Calculated properties

Crystal  Space group  Case  Method  Remark  Calculated min. direct gap [eV]  experimental value
ordered Sn0.125Ge0.125Si0.75  I-4  +2.4% biaxial strain parallel to (100), zero out-of-plane strain  r²SCAN-L  -  0.784  -
Ge2H4O2SSe  Pc  -  DSH  -  4.820  -
Ga3AlPAs3  Pmm2  on the lattice of Ga3AlPSb3  r²SCAN+SOC  doubtful: the gap is so narrow that the bands may be crossed or inverted  0.125  -
LiScO2  R-3m  -  WC  -  3.867  -
Cd6S4SeTe  Cm  -  r²SCAN50  -  3.487  -
YGaO3  Pm-3m  -  DD-r²SCANH  -  5.687  -
ordered Ge0.5Sn0.5Se0.25Te0.75  C2/m  -  HSE  -  0.410  -
Li2MgCl4  Cmmm  -  rSCAN  -  6.710  -
BaSrHgP2  Cmc21  -  PBE0  -  1.608  -
La2Sn2O7 pyrochlore  -  -  GW (G0W0 from r²SCAN)  -  4.662  optical gap 3.93 eV (cubic, hydrothermal powder, 13 nm crystallites, from absorption edge, UV-vis diffuse reflectance)
ordered Mg0.25Hg0.75Se  Pc  +2% strain applied along the [001] axis  HSE12s  -  0.653  -
C4MnNS5  C2/c  at 4 gigapascals  HSE12s  -  1.592  -
PtSnSe3  C2/m  -  GLLB-SC  -  1.615  -
C12H24N2Se2  P-1  -  GW (G0W0 from HSE06)  -  4.338  -
RhSbS  Pmn21  -  r²SCAN  doubtful: the gap is so narrow that the bands may be crossed or inverted  1.033  -
Lu5CuSe6S2  R3m  -  BLYP  -  1.233  -